- Na3PrN (space group P4/nmm): DFT (r2SCAN) bulk modulus 20 GPa
- BaAu2 (space group P6/mmm), spin-orbit: if heavy: Ziman's formula (on r²SCAN's electron-phonon coupling, with PBEsol's spin-orbit correction) rise of the phonon-limited resistivity with temperature at 300 K in r2SCAN, with any correction for spin-orbit coupling 0.338 % per K
- HgAlSbTe (space group Pmn2_1): DFT (r2SCAN) density 6.19 g/cm³, energy above competing phases 13 meV/atom, cohesive energy 2.48 eV/atom
- Li2MgBi (space group Fm-3m): r²SCAN+rVV10 shear modulus 13 GPa, Young's modulus 33 GPa